near-interface N vacancy complexed with 2 H atoms for Si3N4 on the polar faces of Al0.25Ga0.75N, interface 1: metal-face Al0.25Ga0.75N(0001)/Si3N4, 1.4 Å into Al0.25Ga0.75N by hybrid DFT (HSE06) (remark: one site in one model; the passivant doesn't stay bonded at the defect; its depth differs with its charge) → total spin magnetisation in charge state +2 1 μB, largest Hirshfeld-projected spin on any one atom, an Ga atom, charge state +2 0.26 μB
a-GaZnO (Ga:Zn = 2:1), Zn atom (bonded to 4 O; 3.55 Å from the defect) at interstitial H (charge -1; as a hydroxyl; nearest metals Ga at 2.4 Å, Ga at 2.6 Å, Ga at 2.9 Å, Zn at 3.0 Å and Ga at 3.1 Å) by DFT (r2SCAN) (remark: not checked against measurements; a learned potential made the glass; metals trap two of the electrons; without the cell's charged background, about 0.2 eV higher per unit of positive charge; with the core hole its sign may differ) → initial-state Zn 1s core-level binding energy shift relative to the Zn average in the defect-free film 0.26 eV, defect-induced initial-state shift in the Zn 1s binding energy of the same atom -0.01 eV